Simulation summary

compound  symmetry  theory  average volume per atom [Å3/atom]
CoZn  Pmma  DFT (PBEsol)  11.6